Computed values

Within MS1, trigonal Ga4NP2As [P3m1] (at 7.5 GPa) is found to have a density of states within about 0.2 eV of the Fermi level of 0.052 states/eV per atom.